Computed values

r2SCAN + Landauer transport run on Co-decorated Σ9 [1-10] (221) symmetrical tilt GB in CsCl-type NiAl (Co on Al sites), 4.06 at/nm² of solute (remark: this method missed its lab check on pure metals' clean boundaries; a lower structure may exist; the functionals differ widely on the added resistance; what a magnetic solute adds depends strongly on the functional; may not be converged) finished: additional specific resistance due to the solute = 0.18 fΩ m², area-specific resistance = 1.29 fΩ m², mean reflection coefficient for electrons = 57.8 %, Landauer conductance per unit area = 0.4472 ×10¹⁵ S/m²
PBEsol+SOC + Landauer transport run on Cu at the Σ3 (112)[1-10] symmetric tilt grain boundary (coherent twin) in bcc W, substituting for W, 2.71 solute atoms per nm² (remark: the same calculation in r2SCAN missed its lab check on pure metals' clean boundaries; may not be converged) finished: additional specific resistance due to the solute = 0.24 fΩ m², area-specific resistance = 1.43 fΩ m², mean reflection coefficient for electrons = 52.8 %, Landauer conductance per unit area = 0.3687 ×10¹⁵ S/m²
r2SCAN + Landauer transport run on Mg-containing symmetric tilt CSL boundary Σ13 (510)[001] in fcc-Cu, substitutional at Cu site, 3.07 solute atoms/nm² (remark: this method missed its lab check on pure metals' clean boundaries; may not be converged) finished: additional specific resistance due to the solute = 0.015 fΩ m², area-specific resistance = 0.127 fΩ m², mean reflection coefficient for electrons = 12.5 %, Landauer conductance per unit area = 0.9882 ×10¹⁵ S/m²
PBEsol+SOC + Landauer transport run on W solute at the fcc Ir Σ3 (111)[1-10] STGB (coherent twin), substitutional at Ir site, 3.12 solute atoms/nm² (remark: the same calculation in r2SCAN missed its lab check on pure metals' clean boundaries; may not be converged) finished: additional specific resistance due to the solute = 0.186 fΩ m², area-specific resistance = 0.323 fΩ m², mean reflection coefficient for electrons = 36.9 %, Landauer conductance per unit area = 1.142 ×10¹⁵ S/m²
PBEsol + Landauer transport run on Ag at the Σ13 (510)[001] symmetric tilt grain boundary in bcc Mo, substituting for Mo, 1.32 solute atoms per nm² (remark: the same calculation in r2SCAN missed its lab check on pure metals' clean boundaries; may not be converged) finished: additional specific resistance due to the solute = 0.208 fΩ m², area-specific resistance = 0.768 fΩ m², mean reflection coefficient for electrons = 49.4 %, Landauer conductance per unit area = 0.6431 ×10¹⁵ S/m²
r2SCAN + Landauer transport run on Mg solute at the fcc Rh Σ3 (111)[1-10] STGB (coherent twin), substitutional at Rh site, 3.2 solute atoms/nm² (remark: this method missed its lab check on pure metals' clean boundaries; may not be converged) finished: additional specific resistance due to the solute = 0.221 fΩ m², area-specific resistance = 0.295 fΩ m², mean reflection coefficient for electrons = 39.5 %, Landauer conductance per unit area = 1.339 ×10¹⁵ S/m²
r2SCAN + Landauer transport run on Ti substituting for Al at the Σ5 (210)[001] symmetric tilt grain boundary in CsCl-type RuAl, 0.84 solute atoms per nm² (remark: this method missed its lab check on pure metals' clean boundaries; the solute hardly binds there; the solute's site lies off the boundary plane; may not be converged) finished: additional specific resistance due to the solute = 0.040 fΩ m², area-specific resistance = 1.85 fΩ m², mean reflection coefficient for electrons = 71.2 %, Landauer conductance per unit area = 0.3852 ×10¹⁵ S/m²
r2SCAN + Landauer transport run on Mo substituted on the Sc site at the Al3Sc (L1₂) Σ11 (113)[1-10] symmetric tilt boundary, 0.9 at/nm² of solute (remark: this method missed its lab check on pure metals' clean boundaries; may not be converged) finished: additional specific resistance due to the solute = 0.030 fΩ m², area-specific resistance = 1.77 fΩ m², mean reflection coefficient for electrons = 50.3 %, Landauer conductance per unit area = 0.2844 ×10¹⁵ S/m²
LAK + Landauer transport run on Mg-decorated (20-21)[1-210] symmetric tilt grain boundary in hcp Ru, substitutional at Ru site, 4.18 solute atoms/nm² (remark: the same calculation in r2SCAN missed its lab check on pure metals' clean boundaries; may not be converged) finished: additional specific resistance due to the solute = 0.338 fΩ m², area-specific resistance = 0.804 fΩ m², mean reflection coefficient for electrons = 54.7 %, Landauer conductance per unit area = 0.6809 ×10¹⁵ S/m²
PBEsol + Landauer transport run on (111)-twinned MnP-type NiSi with Ni replaced by Cu at the twin boundary, 2.63 at/nm² of solute (remark: the same calculation in r2SCAN missed its lab check on pure metals' clean boundaries; may not be converged) finished: additional specific resistance due to the solute = -0.090 fΩ m², area-specific resistance = 1.38 fΩ m², mean reflection coefficient for electrons = 46.2 %, Landauer conductance per unit area = 0.3339 ×10¹⁵ S/m²